{"compound": "tetragonal intermetallic Mg3Ti4Al", "space_group": "P4/mmm, no. 123", "method": "PBEsol+DMFT", "max. long-lived d moment (PM state) [Bohr magnetons]": 0.416, "maximum equal-time d-shell moment [Bohr magnetons]": 1.838, "QP mass enhancement": 1.391}
{"compound": "monoclinic Pd2Cl3F5", "space_group": "Cm, no. 8", "method": "PBEsol+DMFT", "max. long-lived d moment (PM state) [Bohr magnetons]": 0.041, "maximum equal-time d-shell moment [Bohr magnetons]": 1.103}
{"compound": "tetragonal intermetallic Ag10CoNi", "space_group": "I4/mmm, no. 139", "method": "PBEsol+DMFT", "max. long-lived d moment (PM state) [Bohr magnetons]": 1.843, "maximum equal-time d-shell moment [Bohr magnetons]": 1.947}
{"compound": "tetragonal calcium rhodium aluminum silicide (CaRhAl4Si2)", "space_group": "P4/mmm, no. 123", "method": "PBEsol+DMFT", "max. long-lived d moment (PM state) [Bohr magnetons]": 0.043, "maximum equal-time d-shell moment [Bohr magnetons]": 1.064, "QP mass enhancement": 1.005}
{"compound": "rhombohedral molybdenum sulfide (MoS2)", "space_group": "R-3m, no. 166", "method": "PBEsol+DMFT", "max. long-lived d moment (PM state) [Bohr magnetons]": 0.107, "maximum equal-time d-shell moment [Bohr magnetons]": 1.778, "QP mass enhancement": 1.099}
{"compound": "hexagonal HfNbAsP", "space_group": "P63mc, no. 186", "system": "fixed HfZrAsP cell", "method": "PBEsol+DMFT", "max. long-lived d moment (PM state) [Bohr magnetons]": 0.162, "maximum equal-time d-shell moment [Bohr magnetons]": 1.761, "QP mass enhancement": 1.102}
{"compound": "orthorhombic calcium palladium oxide (Ca2PdO4)", "space_group": "Cmmm, no. 65", "method": "PBEsol+DMFT", "max. long-lived d moment (PM state) [Bohr magnetons]": 0.000, "maximum equal-time d-shell moment [Bohr magnetons]": 1.108}
{"compound": "orthorhombic GeCu2O4", "space_group": "Fddd, no. 70", "system": "(110) plane strained biaxially by +1%", "method": "PBEsol+DMFT", "max. long-lived d moment (PM state) [Bohr magnetons]": 0.855, "maximum equal-time d-shell moment [Bohr magnetons]": 0.939}
{"compound": "epsilon-Mn4N", "method": "PBEsol+DMFT", "max. long-lived d moment (PM state) [Bohr magnetons]": 3.862, "maximum equal-time d-shell moment [Bohr magnetons]": 3.953}
{"compound": "Sc3Co2Ga", "space_group": "P4/mmm", "system": "-2.4% uniaxial strain along [001]", "method": "PBEsol+DMFT", "max. long-lived d moment (PM state) [Bohr magnetons]": 0.362, "maximum equal-time d-shell moment [Bohr magnetons]": 1.462, "QP mass enhancement": 1.551}
{"compound": "tetragonal tungsten zirconium titanium nitride (W3ZrTi2N6)", "space_group": "P4/mmm, no. 123", "method": "PBEsol+DMFT", "max. long-lived d moment (PM state) [Bohr magnetons]": 0.079, "maximum equal-time d-shell moment [Bohr magnetons]": 1.441, "QP mass enhancement": 1.047}
{"compound": "cubic intermetallic ScFe", "space_group": "Pm-3m, no. 221", "method": "PBEsol+DMFT", "max. long-lived d moment (PM state) [Bohr magnetons]": 1.218, "maximum equal-time d-shell moment [Bohr magnetons]": 2.080, "QP mass enhancement": 2.180}